Ga3Al2P3Sb2 in Imm2, no. 44, under biaxial strain of -1% in the (001) plane / r²SCAN / minimum optical phonon frequency ω_min at the Γ point (imaginary modes negative): 53.52 1/cm
RbMgAuSe2 in Cmme, no. 67, same cell size and shape as RbMgAuTe2 / GW (G0W0@PBE) / theoretical bandgap: 2.95 eV
Mg2Zn3S2Se3 in R3m, no. 160 / GGA-PBEsol / static dielectric constant: 8.8
indium orthophosphate (InPO4) in Cmmm, no. 65 / HSE06 (remark: doubtful: two programs disagree under PBEsol) / minimum optical phonon frequency ω_min at the Γ point (imaginary modes negative): 35.71 1/cm
LiAuGe2 in P-6m2 / r²SCAN / minimum optical phonon frequency ω_min at the Γ point (imaginary modes negative): -65.83 1/cm
RhZn2Ga in P63/mmc, no. 194 / r²SCAN / atomic volume: 15.1 Å^3/atom
CdZn4Se5 in R3m / GGA-PBEsol / enthalpy of formation: -0.63 eV atom⁻¹
CaNi2Si in R-3m, no. 166 / WC / average DOS within approximately ±0.2 eV of the Fermi level: 0.580 states/eV per atom / average vF: 5.301 10⁵ m/s
Cd5HgO6 in C2/m, no. 12 / HSE06 / atomic volume: 13.2 Å^3/atom
β-cristobalite SiO2 in I-42d, +1% uniaxial strain along [100] / HSE06+BSE / electron–hole binding energy of the lowest direct excitonic state: 1.325 eV / n at 589 nm including e–h interaction: 1.516 [experimental value: unstrained SiO2 (amorphous): refractive index 1.46 (infrared); unstrained SiO2 (α-quartz, P3121): exciton binding energy 0.6 eV (single crystal, approximate, absorption edge minus first exciton peak)]
TeSe2 in C2/m, +2% uniaxial strain along [001] / r²SCAN+D3(BJ) / lattice parameter a: 7.863 Å / unit-cell edge length b: 3.926 Å / c-axis lattice parameter: 5.441 Å / calculated density: 5.651 g/cm^3 / avg. NN distance rNN: 2.553 Å / shortest Se–X distance (X in the first shell): 2.407 Å
Ca4Mg2Te5S in C2/m, no. 12 / r²SCAN+D3(BJ)-ATM (remark: doubtful: it includes the strain energy of another functional's geometry) / ΔE_mix vs. Immm Ca2MgS3 and Immm Ca2MgTe3: 32.09 meV atom⁻¹
Fe2Sb2O7 in C2/m, no. 12 / HSE06 (remark: not the ground state) / net magnetization: 0.73 μB/atom
L12 CrNi3, +1% strain applied along the [001] axis / r²SCAN / minimum optical phonon frequency ω_min at the Γ point (imaginary modes negative): 216.8 1/cm
Rb3CrO3F3 in R3, no. 146 / CHGNet 0.3.0+D3(BJ) (machine-learned potential) / atomic volume: 18.4 Å^3/atom
InGeTe3 in R-3, no. 148 / r²SCAN+rVV10 (remark: doubtful: it includes the strain energy of another functional's geometry) / enthalpy of formation: -0.26 eV atom⁻¹
HfW2C2 in Immm, no. 71, same cell size and shape as TiW2C2 / HSE06 / theoretical bandgap: 0.00 eV
K2PtS2 in Immm, no. 71 / r²SCAN / theoretical bandgap: 1.49 eV
BaAl2PtSi in I4mm / r²SCAN / calculated density: 6.537 g/cm^3 / avg. NN distance rNN: 2.693 Å / lattice parameter a: 4.375 Å / c-axis lattice parameter: 11.00 Å / average distance from the Al site to its 4 nearest neighbors: 2.628 Å
Cr4IrRh3 in I4/mmm, no. 139 / LDA / atomic volume: 12.2 Å^3/atom
zinc silicon diarsenide (ZnSiAs2) in R3m, no. 160 / LDA (remark: doubtful: it includes the strain energy of another functional's geometry) / enthalpy of formation: -0.08 eV atom⁻¹ [experimental value: ZnSiAs2 (I-42d): formation enthalpy -92.9 kJ/mol]
SrMgCu2Ga2 in P-3m1, no. 164 / r²SCAN / calculated density: 5.364 g/cm^3 / avg. NN distance rNN: 2.678 Å / lattice parameter a: 4.299 Å / c-axis lattice parameter: 7.321 Å / average distance from the Cu site to its 7 nearest neighbors: 2.616 Å
In2Ga2N3Sb in R3m, no. 160, P = 16 GPa / GGA-PBEsol / atomic volume: 14.9 Å^3/atom
Si2Ge3C in Imm2, no. 44 / r²SCAN / enthalpy of formation: 0.30 eV atom⁻¹